DFT results

According to HSE06 hybrid DFT, Sr2PtZn in R3m has a ΔHf of -0.63 eV per atom.